DFT results

Task: estimate the DFT (r2SCAN) result for Pt on one Ni site paired with C displaced from the center of a second, vacant Ni site in Ni1 Si1 [Pnma] (MnP structure, supercell of 96 lattice sites, interatomic distance 3.28 Å, site-to-site distance 2.65 Å, 1 shared host neighbour(s), C bonded to 4 Si and 1 Ni).
Answer: shortest carbon-silicon distance 1.89 Å and C off-site displacement 0.94 Å

Task: estimate the DFT (r2SCAN) result for one C atom captured by the Si monovacancy in Si2 Ti1 [Cmcm] (energetically preferred Si site, 2 Si and 2 Ti in the coordination shell of C).
Answer: shortest carbon-silicon distance 1.98 Å, shortest carbon-titanium distance 2.48 Å and off-center displacement of C from the vacancy at the nearest ideal Si site 0.45 Å